First-principles data

Calculations on Cd2Zn3S3Se2 [Cm] with HSE06 yield a calculated largest eigenvalue gap in the neighborhood of the Fermi level of 1.739 eV and a calculated HOMO-LUMO energy gap ΔEHL of 1.739 eV.
Calculations on Co3 Ge2 Hf3 Si1 [No. 174] with MACE-MPA-0 (machine-learned potential) yield a bulk modulus B of 174 GPa.
With PBEsol, we obtain for AlB2-type NbB2 a density of states N(E) averaged over approximately EF ± 0.2 eV of 0.330 states/eV per atom and a ⟨vF⟩ of 8.351 10⁵ m/s.
With rev-vdW-DF2, we obtain for O4 Pb3 Sn1 [No. 25] an a of 3.985 Å, a lattice constant b of 7.948 Å, a c of 4.997 Å, a density of 8.439 g/cm^3, an average nearest-neighbor distance of 2.270 Å and an average layer-to-layer distance of 4.997 Å.